DFT results

Q: What does rev-vdW-DF2 give for ordered MoReS0.5Se3.5 in Cm (uniaxial strain ∥ [001]: +1.6%)?
A: The density of states within about 0.4 eV of the Fermi level is 0.191 states/eV per atom, the energy relative to the unstrained cell is 2.178 meV/atom and the uniaxial stress, positive in tension is 2.220 GPa.

Task: estimate the HSE12s result for Ag3NbS3Te in R3m (on the lattice of Ag3VS3Te).
Answer: calculated band gap 2.3 eV

Task: estimate the WC result for rhombohedral BFO (ε_biax = -2% in the (11-20) plane).
Answer: calculated band gap 0.8 eV

Q: What does r2SCAN+rVV10 give for ordered CdPb2I5.5Br0.5 in Pm?
A: The bulk modulus is 16 GPa.

Task: estimate the r2SCAN meta-GGA result for ordered Ga0.5Al1.5NAs in Cm.
Answer: density of states within about 0.2 eV of the Fermi level 0.018 states/eV per atom

Q: What does PBEsol+SOC give for MnFe in Pm-3m?
A: The density of states within about 0.2 eV of the Fermi level is 1.142 states/eV per atom, the largest spin moment on one atom is 1.623 μB and the largest orbital moment on one atom, in size is 0.032 μB.

Q: What does r2SCAN meta-GGA give for SbAs3Te6 in P21/m?
A: The electron effective mass is 0.22 electron masses.

Q: What does HSE06+D3 give for helium in Im-3m (under 2 GPa pressure)?
A: The electron effective mass is 1.01 electron masses.

Measurements on unstrained NiTiO3 (R-3) find a density of 5.08 g/cm³.
Q: What does r2SCAN meta-GGA give for nickel titanium oxide in R32 (ε_biax = -4.5% in the (0001) plane) (remark: not the ground state)?
A: The lattice constant a is 4.778 Å, the lattice constant c is 28.82 Å, the density is 5.406 g/cm³, the mean distance to the nearest neighbour is 1.927 Å, the shortest distance from O to its first shell of neighbours is 1.912 Å and the longest distance from O to its first shell of neighbours is 2.091 Å.

Task: estimate the r2SCAN+rVV10 result for CH8N4O4Te in P-1 (ε_biax = -1% in the (100) plane).
Answer: calculated band gap 3.3 eV

Q: What does GGA-PBEsol give for ordered Na2Cd0.5Zn0.5Sn in C2/m?
A: The elastic Debye temperature is 211.3 K.

Task: estimate the r2SCAN meta-GGA result for Rb2TiCl5 in P4/mmm.
Answer: volume 31 Å³ per atom

Task: estimate the ωB97X result for Mg2Hg4SSe5 in P3m1.
Answer: calculated smallest direct gap 4.473 eV

Task: estimate the SevenNet-0 (machine-learned potential) result for Co2NiMoO6 in R3.
Answer: bulk modulus 139 GPa

Task: estimate the r2SCAN meta-GGA result for FeTi2Si2 in C2/m (ε_biax = -2% in the (001) plane).
Answer: reflectance at 589 nm 53.78 %, refractive index at 589 nm 3.307, extinction coefficient at 589 nm 3.174, refractive index at 193 nm 2.002 and extinction coefficient at 193 nm 2.055

Task: estimate the PET-OMat-S (machine-learned potential) result for Ir2Tl5 in C2/c.
Answer: lowest optical phonon at the zone centre (negative if imaginary) 25.61 cm⁻¹

Task: estimate the DFT-LDA result for Y2CoFeCSi2 in Cm.
Answer: density of states within about 0.2 eV of the Fermi level 0.523 states/eV per atom

Q: What does PET-OMAD-S (machine-learned potential) give for ordered SrCuSi0.5Ge1.5 in Amm2?
A: The volume is 20 Å³ per atom.

Task: estimate the r2SCAN-L result for CdCoSe2 in P-4m2 (remark: not the ground state).
Answer: magnetic moment 0.7 μB per atom

Task: estimate the LAK result for La3TiSb5 in P6_3/mcm (uniaxial strain ∥ [11-20]: -3%).
Answer: calculated band gap 0.0 eV

Task: estimate the AM05 result for GaAlN2 in Cm (+1.5% biaxial strain in the (100) plane).
Answer: hole mass (harmonic mean over directions) 0.540 m_e

Q: What does HSE06 hybrid DFT give for ordered Hg0.25Zn0.75Te in I-42m?
A: The formation energy is -0.5 eV per atom.

Q: What does RS-DDH give for BeGa2Te4 in I-4 (+1% biaxial strain in the (001) plane)?
A: The calculated smallest direct gap is 1.728 eV.

Task: estimate the PET-OMAD-S (machine-learned potential) result for Cs2NiTeO6 in P-3m1 (constrained to the Cs2PdTeO6 lattice).
Answer: shear modulus (Hill average) 17.67 GPa, Young's modulus (Hill average) 44.08 GPa, elastic constant C11 36.96 GPa, elastic constant C12 15.77 GPa, elastic constant C13 0.62 GPa and elastic constant C33 204.5 GPa